Crystal	Space group	System	Functional	Result	lab value
MgHfS2	P63/mmc	-	DFT-r2SCAN	volume 17.3 Å³/atom	-
CoGe2O6Sr	R-3, no. 148	-	r2SCAN+U	formation energy -2.11 eV/atom	-
W-Mn-Be compound WMnBe	Cmcm, no. 63	-	DFT-r2SCAN	formation energy -0.05 eV/atom	-
BaIn2Se4 (barium indium selenide)	I422, no. 97	-	DFT-r2SCAN	net magnetic moment 0.00 μB/atom	-
AlO3Sb	P-31m, no. 162	-	DFT-PBE	formation energy -2.15 eV/atom	-
Cs-Na-Sn compound Cs3NaSn4	Cmcm, no. 63	-	DFT-r2SCAN	density 3.89 g/cm³; cohesive energy 2.40 eV/atom	-
Be4MgSe4Te	P21, no. 4	-	HSEsol	calculated least direct gap 3.96 eV; calculated band gap with spin-orbit coupling 3.65 eV; density 4.32 g/cm³; energy above competing phases 48 meV/atom	-
Na3TaS4 (sodium tantalum sulfide)	R3c, no. 161	-	DFT-PBE	formation energy -1.14 eV/atom	-
Sr2SiO4	Fddd	no spin	DFT-r2SCAN	volume 15.1 Å³/atom	-
monoclinic CoNa2O4Si	-	-	DFT-r2SCAN	formation energy -2.19 eV/atom	-
MnFe2O4 (manganese iron oxide)	Imma, no. 74	-	r2SCAN+U	net magnetic moment 0.71 μB/atom	MnFe2O4 (spinel, Fd-3m): saturation moment per atom = 0.657 μB (0 K)
CoF4 (cobalt fluoride)	P2/c, no. 13	element: Li	r2SCAN+U	mean voltage of filling it with Li 6.90 V; capacity on filling it with Li 97 mAh/g	-
K4Nb2S11 (potassium niobium sulfide)	C2, no. 5	-	r2SCAN+rVV10	formation energy -1.03 eV/atom	-
CsMgBr3 (cesium magnesium bromide)	P63/mmc, no. 194	-	GW (G₀W₀@r2SCAN)	calculated band gap 7.04 eV	-
Os5Ir7	R-3	no spin	DFT-r2SCAN	volume 14.1 Å³/atom	-
AlTaO4 (aluminum tantalum oxide)	Cmmm, no. 65	-	DFT-r2SCAN	formation energy -3.15 eV/atom	-
Br2IZr	Pmmn, no. 59	-	DFT-HSE06	calculated least direct gap 1.09 eV	-
GdNbVN4	Amm2	-	DFT-r2SCAN	formation energy -1.30 eV/atom	-
Cs2S5Si2	C2, no. 5	-	r2SCAN+rVV10	volume 27.0 Å³/atom	-
Y-Zn-Tl compound Y2ZnTl	Fm-3m, no. 225	-	a calculation of the electrons' pair interaction (RPA screening on LDA's bands, with Morel-Anderson retardation)	Coulomb repulsion μ* for phonons of 25 meV 0.16	-
CdCs6P2Te	R-3m, no. 166	-	DFT-PBE	density 3.59 g/cm³; energy above competing phases 1 meV/atom; cohesive energy 2.00 eV/atom	-
Tl2HgTe4 (thallium mercury telluride)	I-4, no. 82	-	r2SCAN+rVV10	bulk modulus 27 GPa	-
Zr-Ru-Ga compound ZrRuGa	P-62m, no. 189	-	DFT-PBE	net magnetic moment 0.00 μB/atom	-
LiGaH4 (lithium gallium hydride)	C2221, no. 20	-	DFT-HSE06	calculated band gap 6.49 eV	-